Crystal & Space group & System & Method & Result \\
\hline
Mg$_{2}$ZnO$_{3}$ & #71 & uniaxial [001] strain of +1.6%, laterally clamped & r2SCAN meta-GGA & mean distance to the nearest neighbour 2.107 Å; shortest distance from Mg to its first shell of neighbours 2.105 Å; longest distance from Mg to its first shell of neighbours 2.124 Å \\
ordered Cd$_{0.25}$Zn$_{0.75}$WO$_{4}$ & #3 & with the lattice vectors of MgZn$_{3}$W$_{4}$O$_{16}$ & r2SCAN meta-GGA & mean distance to the nearest neighbour 1.863 Å; mean distance from the Cd site to its 6 nearest neighbours 2.199 Å \\
3R-TaSe$_{2}$ & #160 & shear strain of +1.5% between the [1$\bar{1}$00] and [11$\bar{2}$0] directions & r²SCAN+D3(BJ) & mean distance to the nearest neighbour 2.585 Å; shortest distance from Se to its first shell of neighbours 2.584 Å; longest distance from Se to its first shell of neighbours 2.599 Å \\
Co$_{8}$N & #225 & shear strain of +1.5% between the [001] and [110] directions & r2SCAN meta-GGA & mean distance to the nearest neighbour 2.021 Å; shortest distance from Co to its first shell of neighbours 1.878 Å; longest distance from Co to its first shell of neighbours 2.555 Å \\
MgAg$_{2}$SnSe$_{4}$ & #111 & with the lattice vectors of MgAg$_{2}$SnS$_{4}$ & r2SCAN meta-GGA & mean distance to the nearest neighbour 2.477 Å; mean distance from the Se site to its 4 nearest neighbours 2.495 Å \\
AgAuCuSbSe4 & P222 & on the lattice of AgAuCuSbTe4 & DFT (PBEsol) & mean distance to the nearest neighbour 2.581 Å; mean distance from the Se site to its 4 nearest neighbours 2.676 Å \\
MgPd2Ag & P4/mmm & on the lattice of MgPd2Zn & r2SCAN meta-GGA & mean distance to the nearest neighbour 2.655 Å; mean distance from the Ag site to its 12 nearest neighbours 2.827 Å \\
NiP2O6 & C2/m & on the lattice of NiV2O6 & DFT (PBEsol) & mean distance to the nearest neighbour 1.617 Å; mean distance from the P site to its 4 nearest neighbours 1.647 Å \\
GaSCl & P21/m & on the lattice of AlSCl & HSE06+D3 & mean distance to the nearest neighbour 2.181 Å; mean distance from the Ga site to its 4 nearest neighbours 2.275 Å \\
PbSTe & #186 & with the lattice vectors of SnSTe & rVV10 & mean distance to the nearest neighbour 2.929 Å; mean distance from the Pb site to its 6 nearest neighbours 3.022 Å \\
GaB$_{2}$NSb$_{2}$ & #156 & with the lattice vectors of GaB$_{2}$NAs$_{2}$ & r2SCAN meta-GGA & mean distance to the nearest neighbour 1.877 Å; mean distance from the Sb site to its first shell of neighbours 2.095 Å \\
chalcopyrite AgAlS$_{2}$ & - & (001) plane strained biaxially by +2.4%, remaining dimensions unchanged & r2SCAN meta-GGA & mean distance to the nearest neighbour 2.367 Å; shortest distance from Ag to its first shell of neighbours 2.624 Å; longest distance from Ag to its first shell of neighbours 2.624 Å \\